Simulation summary

Compound & Case & Theory & Remark & Result \\
\hline
the gas-phase reaction MoOCl4 + B(OH)(OSiH3)2 → MoO(OB(OSiH3)2)Cl3 + HCl & second reactant: a molecular model of boron's hydroxyl; surface modeled: silica & ωB97X-D3(BJ) & - & new Mo–O bond length in the first product 1.88 Å; Mayer bond order of the first product's new molybdenum–oxygen bond 0.95; charge on Mo in the first product from Hirshfeld population analysis 0.89 e; distance between the newly bonded H and Cl atoms in the second product 1.28 Å; Mayer's bond order for the new hydrogen-chlorine bond in the second-listed product 0.99 \\
sapphire (Al₂O₃) & nearest-neighbor Mg_Al–V_Al pair, charge -1, spin 1/2, about C1 symmetry, nucleus: Al with 6 O at 1.85 to 1.96 Å, 3.98 Å from the atom with the most spin & DD-PBE0 on HSE06 geometries & the ground state is unsure; the isotropic part lacks core polarization & isotropic component of the aluminum-27 hyperfine interaction 5.71 MHz; axial hyperfine coupling constant b of ²⁷Al with A∥ = a + 2b 1.78 MHz \\
4H-SiC & point defect Irᵢ, total spin moment of 0 μB in the +3 charge state and 1 μB in the +2 charge state & DD-r²SCAN & one charge is never the lowest (negative U); such values missed their lab check & vertical photoluminescence energy for electron capture at charge +3 1.72 eV; vertical optical ionization energy, electron to the conduction band, initial charge state +2 2.67 eV; vertical optical emission energy, defect to valence band, charge +2 before capture 0.83 eV; vertical optical ionization energy, hole to the valence band, initial charge state +3 1.78 eV \\
the gas-phase reaction In(NEtMe)3 + H2O → In(NEtMe)2(OH) + HNEtMe & - & transition-state theory on PBE0-D3(BJ) & not checked against measurements; the saddle lies below the separated products; the reactants first form a complex; the barrier from the reactants' complex may be much higher & decadic logarithm of the rate per molecule (s⁻¹) at T = 300 °C with 100 Pa of the co-reactant 6.5; decadic logarithm of the rate per molecule (s⁻¹) at T = 400 °C with 100 Pa of the co-reactant 5.8 \\
amorphous In-Ga oxide (In:Ga = 1:5) & Ga atom (neighbours O at 1.84, 1.85, 1.88 and 1.92 Å; nearest metal Ga at 2.94 Å; 2.39 Å from the defect) at an O vacancy (charge +2; the missing O was bonded to 1 In and 3 Ga; nearest metals In at 2.0 Å, Ga at 2.2 Å, Ga at 2.4 Å, Ga at 2.8 Å and Ga at 3.3 Å) & HSE06 ΔSCF on r²SCAN geometries & not checked against measurements; a learned potential made the glass; includes a lasting rearrangement of the glass; without the cell's charged background, about 0.2 eV higher per unit of positive charge & Ga 2p XPS binding energy shift vs. the mean over Ga atoms in the defect-free film 0.73 eV \\
Mo(110), with half a layer of O in threefold hollows (2×1) & intact adsorbed SiMe3(OMe), coverage 0.89 per nm² & r²SCAN on r²SCAN+rVV10 geometries & at best metastable, as a reacted form is lower & Φ (with adsorbate) 3.97 eV \\
gas-phase reaction e + MoO₂Cl(OH) → MoO₂(OH) + Cl⁺ + 2e & - & r²SCAN-D4//ωB97X-D3(BJ) & not checked against measurements & 0 K thermochemical threshold energy 17.47 eV \\
gaseous InH3(NMe3) & name: trihydrido(trimethylamine)indium & r²SCAN-D4//ωB97X-D3(BJ) & not checked against measurements; the ion is at best metastable & negative-ion vertical detachment energy (ion made up of loosely held fragments) 1.42 eV \\